Computed values

DFT (r2SCAN) run on (0001) Mg3Ti4N4 surface (space group P-3m1, #164) (remark: on (0001), next to Mg) finished: energy of dissociatively adsorbed H2O with adjacent fragments, using the r²SCAN functional = -2.69 eV
DFT (r2SCAN) run on Ta2AlC MAX phase (space group P63/mmc), (0001) surface (remark: on the Al side of (0001), next to Al) finished: energy of dissociatively adsorbed H2O with adjacent fragments, using the r²SCAN functional = -1.90 eV